Simulation summary

Task: estimate the RPBE result for a single manganese adatom at an A-type step, with its square microfacet, on Mg(0001) (remark: the adatom is metastable, as it's lower once it enters or rearranges the surface).
Answer: ΔE(terrace → step foot) -0.777 eV

Q: What does GGA-PBEsol give for an isolated Sb atom adsorbed at the B-type ledge of Ru(0001) (triangular microfacet geometry)?
A: The ΔE(terrace → step foot) is -0.679 eV.